DFT results

Task: estimate the r2SCAN+rVV10 result for a free-standing (001) slab of polar orthorhombic (Pca21) HfO2 with 6 cation layers (polar axis c, with 2 × (O added as a peroxide) on each face per 26 Å² cell, faces named by its polarization as cut) (remark: not checked against measurements; the film left that phase as it relaxed, and what it became depends on the search).
Answer: mean bond length of O bound to 3 cations (at the polarization's negative face) 2.04 Å, mean Bader charge of O bound to 3 cations (at the polarization's negative face) -1.27 e, mean bond length of O bound to 4 cations (at the polarization's negative face) 2.23 Å, mean Bader charge of O bound to 4 cations (at the polarization's negative face) -1.36 e, mean bond length of peroxide O bound to 1 cation (at the polarization's negative face) 2.01 Å and mean Bader charge of peroxide O bound to 1 cation (at the polarization's negative face) -0.52 e

Q: What does r2SCAN+rVV10 give for a free-standing (100) slab of polar orthorhombic (Pca21) Hf0.5Zr0.5O2 with 6 cation layers (polarization along c, alternating Hf and Zr planes, 2 O replaced by NH per 26 Å² cell on each surface) (remark: not checked against measurements)?
A: The mean bond length of O bound to 3 cations (at the polarization's negative face) is 2.08 Å and the mean Bader charge of O bound to 3 cations (at the polarization's negative face) is -1.32 e.